A surface O atom (bonded to H and Zr, and to Zr of the adsorbate; 0.4 Å above the adsorbate-free surface's top heavy atom) beside the adsorbed product of the step O-H* + ZrBr4 → O-ZrBr3* + HBr on hydroxyl-covered monoclinic ZrO2(-111) with a bridging OH density of 4.5 × 10¹⁴ cm⁻² (areal coverage of 0.75 per square nanometer) was studied in PBEsol ΔSCF on r2SCAN+rVV10 geometries (remark: its lab check passed, but had no case like this; the product may have lower forms), where its E_B(O 1s) (adsorbate-free surface E_vac = 0, calibrated to one experimental line) equals 536.34 eV and its O 1s BE shift from the substrate signal equals 1.51 eV.